- a-InZnO (In:Zn = 1:3), O atom (bonded to 3 In and 1 Zn; to 2 In and 2 Zn without the defect; 3.17 Å from the defect) at an O vacancy (charge +2; the missing O was bonded to 3 In and 1 Zn; nearest metals In at 2.0 Å, Zn at 2.3 Å, In at 2.4 Å, In at 2.7 Å and In at 3.5 Å): HSE06 on r2SCAN geometries (remark: such values missed their lab check; a learned potential made the glass; includes a lasting rearrangement of the glass; the sign means little, as η is near 1) ¹⁷O NMR quadrupolar coupling parameter C_Q -3.26 MHz
- Ti substituting for Si at the coincidence interface of tetragonal WSi2(110) with Ti-terminated TiN(111), one solute atom per 0.71 nm², matched at 4:9 surface cells, rotated by 0.2°, TiN strained by 1.2% and 0.4%: RPBE (remark: the same calculation in r2SCAN missed its lab check; an idealized interface, with no sites tried inside the TiN; the conductor would break within itself first) solute-induced change in the work of separation per solute atom in the Rice-Wang model, solute on the TiN side after fracture (negative = embrittling) 1.62 eV
- wurtzite AlN [P63mc], interstitial Al, net spin 1 μB at charge 0 and 0 μB at charge -1, in a metastable form at charge 0: DFT-r2SCAN (remark: such values missed their lab check) emission bandwidth at 0 K for hole capture by a center of charge -1 0.40 eV
- interstitial H near the interface of amorphous SiO2 on β-Ga2O3(010), 3.4 Å into the amorphous SiO2 from interface 1, bonded to 1 O at charge +1, bonded to 1 Si at charge -1: HISS (remark: one site in one model; its depth differs with its charge; the same calculation in HSE06 missed its lab check) effective Hubbard correlation energy U of the defect at charge 0 -3.13 eV
- the reaction WF6(g) + 3/4 Si2H6(g) → W(s) + 3/2 SiF4(g) + 9/4 H2(g): rev-vdW-DF2 (remark: this method missed its lab check, putting depositions too far uphill) electronic contribution to the reaction energy -5.05 eV, ΔG_rxn (200 °C, each gas at 1 bar) -6.09 eV, ΔG_rxn (300 °C, each gas at 1 bar) -6.29 eV, ΔG_rxn (400 °C, each gas at 1 bar) -6.50 eV
- first transition state of Al-N bond breaking in the aqueous etching of AlN by H₃PO₄ (modeled with the AlF₂(H₂O)-NHAl(OH)₂(H₂O) cluster), 3 further explicit waters, etchant at 1 mol/L, a path on which the metal first binds the new group; at this point: Al-O forms: B3LYP-D4/C-PCM Al–N_LG distance (LG: leaving group) 1.890 Å, magnitude of the unstable-mode frequency 69 cm-1, interatomic distance r(Al-O) for the developing bond 2.691 Å, angle of the bond being formed to the leaving-group bond 79 degrees
- zinc blende AlN co-doped with 4.17% Li and 4.17% Ta on the cation sites, stress-free, one quasi-random Al44Li2Ta2N48 cell: r2SCAN+rVV10 V/N_cation 21.20 Å3
- α-Al2O3 [R-3c], Pt on Al's site, net spin 1 μB at charge 0 and 2 μB at charge -1: DFT-HSE06 total mass-weighted distortion ΔQ (0/-1) 2.22 amu^½ Å, max. atomic displacement, 0/-1 0.15 Å
- neutral Si–Ge bond hydrolysis in Si(GeH₃)(OH)₂–GeH₃ (SiGe cluster model) in water, 2 further explicit waters, in pure water, an alternative to the lowest path found, direct path with no adduct: LC-ωPBE-D3(BJ)/SMD//B3LYP-D4 (remark: this method missed its lab check; ωB97M-V's barriers for Ge and SiGe are far above those from measured etch rates) activation free energy at 25 °C (largest rise from the reactants or any earlier minimum) 102.3 kJ/mol
- monoclinic ZrO2 [P21/c], Hg on Zr's site, charge -1, spin 1/2, about C1 symmetry, nucleus: O with 2 Zr at 2.08 to 2.11 Å and 1 Hg at 2.20 Å, with the most spin: DD-PBE0 on HSE06 geometries (remark: this charge is never the stable one) isotropic ¹⁷O hyperfine constant A_iso -46.7 MHz, ¹⁷O anisotropic hfi parameter (A∥ − a)/2 -59.3 MHz, electric quadrupole interaction constant eQV_zz/h of O-17 -7.94 MHz, local spin population from Voronoi analysis 0.365 electrons
- tantalum nitride [P6̄2m], interstitial iodine diffusion, at rest I takes a site of N and pushes that atom out, in the fastest direction, along [001], under 1 bar each of HI and H2, as if the solution stayed dilute and no compound formed: PBEsol + harmonic transition-state theory on rescaled r2SCAN geometries and vibrations (remark: not checked against measurements; the small cell strains the interstitial, raising its energy; the small cell strains the saddle, raising its energy; one saddle of the network is mostly a move of host atoms, with an assumed prefactor; a lower path may have been missed) log10 permeability in atoms/(m·s) at 100 °C -197.5, log10 permeability in atoms/(m·s) at 400 °C -102.3, log10 permeability in atoms/(m·s) at 800 °C -58.1
- the gas-phase ligand exchange MgCp2 + Al(CH3)3 → Mg(CH3)Cp + Al(CH3)2Cp: collision-limit rate theory on CCSD(T)//ωB97X-D3(BJ) (remark: not checked against measurements; no saddle was found, and the real rate may be far lower; one step's saddle wasn't found in DFT) log10 k∞ at 100 °C (upper limit, k∞ in cm³ molecule⁻¹ s⁻¹) -21.9, log10 k∞ at 200 °C (upper limit, k∞ in cm³ molecule⁻¹ s⁻¹) -19.1, log10 k∞ at 300 °C (upper limit, k∞ in cm³ molecule⁻¹ s⁻¹) -17.2, log10 k∞ at 400 °C (upper limit, k∞ in cm³ molecule⁻¹ s⁻¹) -15.9
- the second transition state in the aqueous oxidation of the Ge-Si bond of GeH2(SiH3)-SiH3 (a cluster model of SiGe) by H2O2, 2 further explicit waters, etchant at 1 mol/L, multistep oxidation; at this point: Ge-O forms, Ge-Si breaks, O-O breaks and H transfer: ωB97M-V/SMD//B3LYP-D4 Wiberg bond order between the central Ge and the leaving Si 0.73, IAO charge on the central Ge atom 0.00 e, leaving Si atom charge (IAO) 0.66 e, WBI of the forming Ge–O bond 0.15
- reaction Rh(C2H4)2(acac)* → Rh(C2H4)2* + acac* on Rh(111) precovered with 1.3 acac per nm², 1.57 nm² cell, acac: acetylacetonate: r2SCAN+rVV10//rev-vdW-DF2 (remark: the same calculation in rev-vdW-DF2 missed its lab check on clean surfaces' barriers; any barrier to entering the layer is left out; the slab's lower magnetic state isn't used) TS energy vs. gas-phase reactant -2.26 eV
- In-Ga-Zn oxide (amorphous, 5:1:3 metal atomic ratio), In atom (bonded to 5 O; to 6 O without the defect; 1.39 Å from the defect) at an O vacancy (charge +2; the missing O was bonded to 2 In and 1 Ga; nearest metals In at 1.4 Å, In at 2.5 Å, Zn at 2.9 Å, Ga at 3.0 Å and Zn at 3.3 Å): DFT-r2SCAN (remark: such values missed their lab check, which had only other elements; a learned potential made the glass; includes a lasting rearrangement of the glass) ¹¹⁵In quadrupolar coupling constant C_Q 237 MHz, EFG asymmetry parameter η 0.64
- a-GaZnO (Ga:Zn = 1:5), Zn atom (bonded to 4 O; 3.81 Å from the defect) at an O vacancy holding one H (charge +1; as H on metal; the missing O was bonded to 4 Zn; nearest metals Zn at 1.6 Å, Zn at 2.0 Å, Zn at 2.1 Å, Zn at 2.9 Å and Zn at 3.5 Å): LAK on r2SCAN geometries (remark: such values missed their lab check; a learned potential made the glass) C_Q (e²qQ/h) of ⁶⁷Zn 28.6 MHz